When the band of the symmetric N-H stretch of hydrogen-bonded NH2 bonded to Si (one mode per cell) at the reacting site after the step N-H* + HfCp(NMe2)3 → N-Hf(C5H5)(NMe2)2* + HNMe2 on (0001) face of beta-Si3N4 carrying 6.0 NH2 sites and 6.0 NH sites per nm² (1.5 nm² cell) is calculated with r²SCAN+rVV10 (remark: not checked against measurements; the product may have lower forms), the surface-normal component of the infrared intensity per cell is 32 km/mol.

When the band of the scissor of SiH2 bonded to two Si (mixed with the scissor of SiH2 bonded to Si; one mode per cell) at the reacting site after the step Si2H6(g) → Si2H5* + H* (at the two atoms of one dimer (bare Si and bare Si)) on clean Si(001)-2×1 (2.4 nm² cell) is calculated with DFT-PBEsol (remark: not checked against measurements; the product may have lower forms; rough, from few k-points), the infrared intensity per cell, sum of the two in-plane polarizations is 83 km/mol.

We ran DFT-PBEsol on the band of the Si-O stretch of OH bonded to Si (mixed with the motion of the slab's own bonds; the lower in wavenumber of 2 such; one mode per cell) at the reacting site after the step O-H* + SiMe2(NMe2)2 → O-SiMe2(NMe2)* + HNMe2 on α-cristobalite SiO2(101) with 4.9 single silanols per nm² (1.6 nm² cell) (remark: not checked against measurements; the product may have lower forms) and found that its surface-normal component of the infrared intensity per cell is 32 km/mol.

We ran r²SCAN+rVV10 on the band of the bend of OH bonded to two Al and Hf (the lower in wavenumber of 2 such; one mode per cell) at the reacting site after the step O-H* + HfI4 → O-HfI3* + HI on hydroxyl-covered (0001) face of alpha-Al2O3 with 15.3 bridged OH groups/nm² (1.4 nm² cell) (remark: not checked against measurements; the product may have lower forms) and found that its surface-normal component of the infrared intensity per cell is 71 km/mol.